cubic boron arsenide, Te(As) defect, doped with 3.7% tellurium by r²SCAN => calculated largest energy gap near the Fermi level 1.334 eV, calculated occupied-unoccupied gap 0.000 eV [experiment: undoped BAs (cubic, F-43m): band gap = 1.81 eV]